Simulation summary

Crystal; Symmetry; Functional; Shear modulus (Hill average) [GPa]; Young's modulus (Hill average) [GPa]; Poisson's ratio (Hill average); Longitudinal speed of sound in a polycrystal [km/s]; Transverse speed of sound in a polycrystal [km/s]; Elastic Debye temperature [K]
PtPdNi2Ge4; Pm; PET-OMat-S (machine-learned potential); 47.48; 126.9; 0.336; 4.463; 2.219; 298.8